Relaxed structures from a DFT study of Ta on W's site at the 1/2⟨111⟩ 71° mixed dislocation in W (Im-3m)

They can include metastable forms and reference structures, such as a clean host or a free molecule. Learned potentials proposed many of the starting structures, and made any amorphous part.

The defect in the dipole's cell (TaW608), relaxed in PBEsol with the first 426 atoms held:
609
Lattice="37.532 0 -0.4553 1.2473 31.2353 0.4388 0 0 8.1959" pbc="T T T"
W 36.922 8.81 -0.157
W 33.022 10.916 -0.154
W 36.726 13.341 -0.213
W 25.342 1.913 -0.13
W 33.29 2.059 -0.055
W 29.279 4.149 -0.1
W 21.42 4.219 -0.142
W 37.208 4.397 -0.07
W 25.363 6.362 -0.116
W 33.159 6.452 -0.11
W 17.566 6.561 -0.118
W 29.231 8.595 -0.12
W 21.526 8.669 -0.101
W 25.385 10.83 -0.106
W 17.797 11.057 -0.054
W 29.192 13.066 -0.135
W 21.614 13.177 -0.065
W 37.399 0.061 0.01
W 13.908 8.953 -0.039
W 6.756 9.249 0.12
W 10.371 11.446 0.058
W 2.994 11.273 0.212
W 26.29 24.372 0.174
W 22.369 26.709 0.159
W 22.564 31.059 0.244
W 3.523 6.744 0.343
W 26.559 28.706 0.284
W 30.724 26.583 0.443
W 30.574 30.956 0.372
W 3.838 2.419 0.469
W 34.691 28.949 0.456
W 7.907 4.784 0.565
W 35.304 20.107 0.642
W 34.958 24.601 0.555
W 20.04 2.066 0.737
W 11.978 2.424 0.666
W 35.546 11.012 0.735
W 35.432 15.554 0.689
W 31.661 17.626 0.715
W 31.445 22.164 0.694
W 27.98 1.911 0.811
W 24.043 4.155 0.781
W 31.907 4.207 0.823
W 16.131 4.413 0.751
W 27.957 6.356 0.797
W 20.171 6.474 0.792
W 35.771 6.537 0.798
W 12.288 6.76 0.789
W 24.091 8.611 0.802
W 31.803 8.641 0.783
W 16.423 8.842 0.838
W 27.934 10.818 0.79
W 20.313 10.959 0.836
W 24.13 13.098 0.822
W 31.718 13.124 0.751
W 27.919 15.289 0.785
W 24.166 17.601 0.849
W 27.91 19.725 0.782
W 35.968 2.169 0.872
W 12.826 11.303 0.92
W 20.399 15.504 0.876
W 24.369 22.143 0.865
W 9.076 9.259 1.008
W 1.271 26.945 0.972
W 5.451 11.428 1.072
W 1.678 13.475 1.123
W 1.591 18.018 1.079
W 25.101 26.576 1.12
W 21.138 28.942 1.104
W 1.912 8.925 1.174
W 25.244 30.956 1.188
W 2.36 4.516 1.311
W 6.277 6.861 1.318
W 29.261 28.708 1.277
W 33.258 31.059 1.315
W 2.561 0.18 1.399
W 6.558 2.53 1.437
W 29.542 24.377 1.395
W 33.459 26.722 1.402
W 37.383 29.07 1.386
W 37.806 20.226 1.523
W 33.908 22.313 1.539
W 37.581 24.701 1.46
W 14.682 2.297 1.61
W 10.719 4.663 1.593
W 34.229 13.221 1.635
W 37.92 15.684 1.569
W 34.142 17.763 1.59
W 30.37 19.81 1.641
W 22.698 1.971 1.667
W 30.627 1.967 1.747
W 26.66 4.128 1.707
W 18.784 4.309 1.671
W 34.549 4.293 1.742
W 22.768 6.404 1.702
W 30.556 6.389 1.712
W 14.949 6.658 1.708
W 26.66 8.584 1.707
W 18.968 8.748 1.732
W 34.368 8.715 1.682
W 30.483 10.849 1.685
W 22.843 10.88 1.731
W 26.659 13.057 1.709
W 30.436 15.331 1.663
W 26.661 17.521 1.716
W 26.745 21.979 1.705
W 11.452 9.096 1.848
W 15.3 11.17 1.795
W 19.111 13.28 1.779
W 22.894 15.396 1.759
W 22.994 19.936 1.793
W 7.911 11.514 1.931
W 23.532 24.479 1.924
W 4.376 9.074 2.019
W 4.16 13.613 1.998
W 23.842 28.814 2.048
W 19.877 31.177 2.043
W 0.517 11.131 2.072
W 27.912 26.455 2.149
W 27.909 30.916 2.146
W 0.861 6.637 2.158
W 31.981 28.82 2.245
W 35.952 31.177 2.249
W 1.129 2.289 2.257
W 5.096 4.655 2.27
W 36.144 26.841 2.329
W 9.261 2.533 2.429
W 36.43 22.428 2.415
W 32.297 24.494 2.371
W 17.369 2.176 2.541
W 9.531 6.867 2.54
W 36.726 13.341 2.519
W 32.94 15.429 2.542
W 36.627 17.897 2.471
W 32.826 19.965 2.501
W 25.342 1.913 2.602
W 29.279 4.149 2.632
W 21.42 4.219 2.59
W 13.451 4.529 2.555
W 25.363 6.362 2.616
W 33.159 6.452 2.622
W 17.566 6.561 2.614
W 29.231 8.595 2.612
W 21.526 8.669 2.631
W 36.922 8.81 2.575
W 25.385 10.83 2.626
W 33.022 10.916 2.578
W 29.192 13.066 2.597
W 25.4 15.314 2.639
W 29.167 17.53 2.582
W 29.065 21.989 2.593
W 37.399 0.061 2.742
W 33.29 2.059 2.677
W 37.208 4.397 2.662
W 13.908 8.953 2.693
W 17.797 11.057 2.678
W 21.614 13.177 2.667
W 21.683 17.723 2.705
W 25.449 19.793 2.655
W 10.371 11.446 2.79
W 2.529 29.18 2.769
W 6.756 9.249 2.852
W 2.994 11.273 2.944
W 2.88 15.809 2.904
W 26.289 24.372 2.905
W 22.369 26.709 2.891
W 26.559 28.706 3.016
W 22.564 31.059 2.976
W 3.523 6.744 3.075
W 30.574 30.956 3.104
W 3.838 2.419 3.201
W 30.724 26.583 3.175
W 34.69 28.949 3.188
W 7.907 4.784 3.297
W 34.958 24.601 3.287
W 11.978 2.424 3.398
W 35.432 15.554 3.421
W 31.661 17.626 3.447
W 35.304 20.107 3.374
W 31.445 22.164 3.426
W 27.98 1.911 3.543
W 20.04 2.066 3.469
W 24.043 4.155 3.513
W 16.131 4.413 3.483
W 27.957 6.356 3.529
W 20.171 6.474 3.524
W 35.771 6.537 3.53
W 12.288 6.76 3.521
W 24.091 8.611 3.534
W 31.803 8.641 3.515
W 27.934 10.818 3.522
W 35.546 11.012 3.467
W 31.718 13.124 3.483
W 27.919 15.289 3.517
W 27.909 19.725 3.514
W 35.968 2.169 3.604
W 31.907 4.207 3.555
W 16.423 8.842 3.57
W 20.313 10.959 3.568
W 24.13 13.098 3.554
W 20.399 15.504 3.608
W 24.166 17.601 3.581
W 24.369 22.143 3.597
W 9.076 9.259 3.741
W 12.826 11.303 3.652
W 1.271 26.945 3.704
W 5.451 11.428 3.804
W 1.591 18.018 3.811
W 21.138 28.942 3.835
W 1.912 8.925 3.906
W 1.678 13.475 3.855
W 25.101 26.576 3.852
W 25.244 30.956 3.92
W 2.36 4.516 4.043
W 6.277 6.861 4.05
W 29.261 28.708 4.009
W 33.258 31.059 4.047
W 2.561 0.18 4.131
W 29.542 24.378 4.127
W 33.459 26.722 4.134
W 37.383 29.07 4.118
W 6.558 2.53 4.169
W 37.581 24.701 4.192
W 14.682 2.297 4.342
W 10.719 4.663 4.325
W 37.92 15.684 4.301
W 34.142 17.763 4.322
W 37.806 20.226 4.255
W 33.908 22.313 4.271
W 22.698 1.971 4.399
W 26.66 4.128 4.439
W 18.784 4.309 4.403
W 22.768 6.404 4.434
W 30.556 6.389 4.444
W 14.949 6.658 4.44
W 26.66 8.584 4.439
W 34.368 8.715 4.414
W 30.483 10.849 4.417
W 26.659 13.057 4.441
W 34.229 13.221 4.367
W 30.436 15.331 4.395
W 26.661 17.521 4.448
W 30.37 19.81 4.373
W 26.745 21.979 4.436
W 30.627 1.967 4.479
W 34.549 4.293 4.474
W 18.968 8.748 4.464
W 22.843 10.88 4.463
W 15.3 11.17 4.526
W 19.111 13.28 4.511
W 22.894 15.396 4.491
W 22.995 19.936 4.525
W 11.452 9.096 4.58
W 7.911 11.514 4.663
W 4.16 13.613 4.73
W 23.532 24.479 4.656
W 4.376 9.074 4.751
W 0.517 11.131 4.804
W 23.842 28.814 4.78
W 19.877 31.177 4.775
W 0.861 6.637 4.89
W 27.912 26.455 4.881
W 27.908 30.916 4.878
W 1.129 2.289 4.989
W 5.096 4.655 5.002
W 31.981 28.82 4.977
W 35.952 31.177 4.981
W 36.43 22.428 5.147
W 32.297 24.494 5.102
W 36.144 26.841 5.061
W 9.261 2.533 5.161
W 36.627 17.897 5.203
W 32.826 19.965 5.233
W 25.342 1.913 5.334
W 17.369 2.176 5.273
W 21.42 4.219 5.322
W 13.451 4.529 5.287
W 25.363 6.362 5.348
W 17.566 6.561 5.346
W 9.53 6.866 5.272
W 29.231 8.595 5.344
W 36.922 8.81 5.307
W 33.022 10.916 5.31
W 29.192 13.066 5.329
W 36.726 13.341 5.251
W 32.94 15.429 5.274
W 29.167 17.53 5.314
W 29.065 21.989 5.325
W 33.29 2.059 5.409
W 29.279 4.149 5.364
W 37.207 4.397 5.394
W 33.159 6.452 5.354
W 21.526 8.669 5.363
W 13.908 8.953 5.425
W 25.385 10.83 5.358
W 17.797 11.057 5.41
W 21.614 13.177 5.399
W 25.4 15.314 5.371
W 21.683 17.723 5.437
W 25.449 19.793 5.387
W 37.399 0.061 5.474
W 10.371 11.446 5.522
W 2.529 29.18 5.501
W 6.756 9.249 5.584
W 2.88 15.809 5.636
W 26.29 24.372 5.637
W 22.369 26.709 5.623
W 2.994 11.273 5.676
W 26.559 28.706 5.748
W 22.564 31.059 5.708
W 3.523 6.744 5.807
W 30.574 30.956 5.836
W 3.838 2.419 5.933
W 30.724 26.583 5.907
W 34.69 28.949 5.92
W 7.907 4.784 6.029
W 34.958 24.601 6.019
W 11.978 2.424 6.13
W 35.304 20.107 6.106
W 20.04 2.066 6.201
W 24.043 4.155 6.245
W 16.131 4.413 6.215
W 31.803 8.641 6.246
W 35.546 11.012 6.199
W 31.718 13.124 6.215
W 27.919 15.289 6.249
W 35.432 15.554 6.153
W 31.661 17.626 6.179
W 27.909 19.725 6.246
W 31.445 22.164 6.158
W 27.98 1.911 6.275
W 35.968 2.169 6.336
W 31.907 4.207 6.287
W 27.957 6.356 6.261
W 20.171 6.474 6.256
W 35.771 6.537 6.262
W 12.288 6.76 6.253
W 24.091 8.611 6.266
W 16.423 8.842 6.302
W 27.934 10.818 6.254
W 20.313 10.959 6.3
W 24.13 13.098 6.286
W 20.399 15.504 6.34
W 24.166 17.601 6.313
W 24.369 22.143 6.329
W 12.826 11.303 6.384
W 1.271 26.945 6.436
W 9.076 9.26 6.472
W 5.451 11.428 6.536
W 1.591 18.018 6.543
W 1.912 8.925 6.638
W 1.678 13.475 6.587
W 25.101 26.576 6.584
W 21.138 28.942 6.567
W 29.261 28.708 6.741
W 25.244 30.956 6.652
W 2.36 4.516 6.775
W 6.277 6.861 6.782
W 33.258 31.059 6.779
W 2.561 0.18 6.863
W 6.558 2.53 6.901
W 29.542 24.377 6.859
W 37.581 24.701 6.924
W 33.459 26.722 6.866
W 37.383 29.07 6.85
W 37.92 15.684 7.033
W 37.806 20.226 6.987
W 33.908 22.313 7.003
W 22.698 1.971 7.132
W 14.682 2.297 7.074
W 18.784 4.309 7.135
W 10.719 4.663 7.057
W 34.368 8.715 7.146
W 30.483 10.849 7.149
W 34.229 13.221 7.099
W 30.436 15.331 7.127
W 34.142 17.763 7.054
W 30.37 19.81 7.105
W 30.627 1.967 7.211
W 26.66 4.128 7.171
W 34.549 4.293 7.206
W 22.768 6.404 7.166
W 30.556 6.389 7.176
W 14.949 6.658 7.172
W 26.66 8.584 7.171
W 18.968 8.748 7.196
W 22.843 10.88 7.195
W 26.659 13.057 7.173
W 19.111 13.28 7.243
W 22.894 15.396 7.223
W 26.661 17.521 7.18
W 26.745 21.979 7.169
W 11.452 9.096 7.312
W 15.3 11.17 7.259
W 22.995 19.936 7.257
W 7.911 11.514 7.395
W 23.532 24.479 7.388
W 4.376 9.074 7.483
W 0.517 11.131 7.536
W 4.16 13.613 7.462
W 23.842 28.814 7.512
W 19.877 31.177 7.507
W 0.861 6.637 7.622
W 27.912 26.455 7.613
W 27.909 30.916 7.61
W 1.129 2.289 7.721
W 5.096 4.655 7.734
W 31.981 28.82 7.709
W 35.952 31.177 7.713
W 32.297 24.494 7.835
W 36.144 26.841 7.793
W 9.261 2.532 7.893
W 36.627 17.897 7.935
W 36.43 22.428 7.879
W 17.369 2.176 8.005
W 13.451 4.529 8.019
W 9.531 6.866 8.004
W 32.94 15.429 8.006
W 29.167 17.53 8.046
W 32.826 19.965 7.965
W 25.4 15.314 8.103
W 25.449 19.793 8.119
W 29.065 21.989 8.057
W 21.683 17.723 8.169
W 2.529 29.18 8.234
W 2.88 15.809 8.368
W 6.653 13.708 0.132
W 7.911 0.323 0.568
W 15.944 0.063 0.672
W 16.62 13.393 0.892
W 16.71 17.958 0.935
W 20.521 20.069 0.919
W 9.159 13.717 0.996
W 12.927 15.842 0.956
W 9.162 18.182 1.004
W 5.336 20.39 1.03
W 12.979 20.355 0.985
W 1.452 22.523 1.032
W 16.853 22.491 0.981
W 9.157 22.655 1.01
W 20.872 24.581 1.005
W 13.054 24.839 1.016
W 5.263 24.851 1.003
W 17.038 26.931 1.044
W 9.159 27.112 1.007
W 5.192 29.273 0.968
W 13.123 29.269 1.048
W 5.385 15.907 1.051
W 10.575 0.283 1.526
W 15.421 15.734 1.839
W 19.201 17.846 1.822
W 11.655 13.638 1.864
W 7.901 15.948 1.929
W 11.692 18.137 1.893
W 15.51 20.277 1.879
W 7.883 20.42 1.926
W 19.4 22.397 1.875
W 4.016 22.598 1.932
W 11.729 22.629 1.929
W 15.653 24.768 1.924
W 7.859 24.884 1.918
W 3.913 27.032 1.891
W 11.778 27.088 1.935
W 7.838 29.33 1.903
W 4.102 18.114 1.963
W 19.69 26.826 1.963
W 15.782 29.175 1.978
W 5.245 0.283 2.342
W 13.256 0.181 2.469
W 14.137 13.514 2.74
W 17.911 15.619 2.723
W 10.42 15.924 2.806
W 14.208 18.059 2.781
W 6.628 18.172 2.848
W 18.025 20.182 2.767
W 10.433 20.405 2.821
W 21.913 22.286 2.752
W 6.586 22.644 2.836
W 14.3 22.57 2.816
W 18.256 24.678 2.831
W 2.659 24.787 2.824
W 10.454 24.882 2.832
W 6.54 27.092 2.814
W 10.478 29.328 2.843
W 6.653 13.708 2.864
W 2.797 20.323 2.869
W 14.403 27.023 2.858
W 18.453 29.064 2.905
W 7.911 0.324 3.3
W 15.944 0.063 3.404
W 16.62 13.393 3.624
W 9.159 13.717 3.729
W 12.927 15.842 3.688
W 16.71 17.959 3.668
W 9.16 18.179 3.735
W 20.522 20.069 3.651
W 12.98 20.354 3.714
W 16.856 22.491 3.712
W 9.155 22.655 3.739
W 20.873 24.581 3.738
W 13.055 24.84 3.744
W 5.263 24.851 3.736
W 9.158 27.114 3.738
W 5.192 29.273 3.7
W 5.384 15.907 3.783
W 5.337 20.39 3.762
W 1.452 22.523 3.765
W 17.038 26.931 3.776
W 13.123 29.269 3.78
W 10.575 0.283 4.258
W 11.655 13.638 4.596
W 15.421 15.733 4.571
W 19.201 17.846 4.554
W 11.689 18.137 4.622
W 15.511 20.278 4.608
W 19.4 22.396 4.607
W 11.73 22.629 4.628
W 7.86 24.886 4.647
W 3.912 27.032 4.623
W 7.839 29.329 4.635
W 7.901 15.949 4.661
W 4.102 18.114 4.695
W 7.884 20.418 4.655
W 4.016 22.598 4.664
W 15.654 24.766 4.653
W 19.69 26.826 4.695
W 11.776 27.088 4.664
W 15.782 29.176 4.71
W 5.245 0.283 5.074
W 13.256 0.181 5.202
W 14.137 13.515 5.472
W 17.91 15.619 5.455
W 10.42 15.923 5.538
W 14.207 18.062 5.512
W 18.025 20.182 5.5
W 10.434 20.406 5.55
W 21.913 22.286 5.485
W 14.298 22.57 5.544
W 6.54 27.092 5.546
W 6.653 13.708 5.596
W 6.628 18.172 5.581
W 2.798 20.323 5.601
W 6.588 22.644 5.568
W 18.257 24.678 5.563
W 2.66 24.787 5.556
W 10.455 24.881 5.56
W 14.402 27.021 5.589
W 18.453 29.063 5.637
W 10.478 29.328 5.576
W 7.911 0.323 6.032
W 15.944 0.063 6.136
W 16.62 13.392 6.356
W 12.927 15.842 6.419
W 16.71 17.959 6.399
W 20.522 20.069 6.383
W 12.984 20.346 6.442
W 16.856 22.491 6.444
W 5.192 29.273 6.432
W 9.159 13.717 6.461
W 5.385 15.907 6.515
W 9.16 18.179 6.467
W 5.337 20.39 6.493
W 1.451 22.523 6.497
W 9.146 22.654 6.466
W 20.872 24.581 6.469
W 13.061 24.848 6.472
W 5.263 24.851 6.467
W 17.038 26.931 6.507
W 9.158 27.114 6.47
W 13.123 29.269 6.511
W 10.575 0.283 6.99
W 11.655 13.638 7.328
W 15.421 15.735 7.302
W 19.201 17.846 7.286
W 15.511 20.277 7.342
W 19.399 22.397 7.339
W 7.902 15.95 7.393
W 4.102 18.114 7.427
W 11.69 18.136 7.356
W 7.883 20.419 7.388
W 4.017 22.598 7.396
Ta 11.73 22.629 7.376
W 15.654 24.768 7.386
W 7.859 24.885 7.381
W 19.69 26.827 7.427
W 3.912 27.033 7.355
W 11.777 27.089 7.397
W 15.781 29.174 7.442
W 7.839 29.328 7.367
W 5.245 0.283 7.806
W 13.256 0.181 7.933
W 14.137 13.515 8.204
W 17.91 15.619 8.187
W 14.208 18.058 8.245
W 18.025 20.182 8.232
W 21.914 22.286 8.216
W 10.42 15.924 8.27
W 6.628 18.173 8.313
W 2.798 20.323 8.332
W 10.429 20.397 8.29
W 6.585 22.644 8.301
W 14.309 22.569 8.284
W 18.256 24.678 8.295
W 2.66 24.787 8.288
W 10.449 24.891 8.3
W 14.403 27.023 8.322
W 6.54 27.092 8.278
W 10.478 29.327 8.308
W 18.452 29.063 8.369
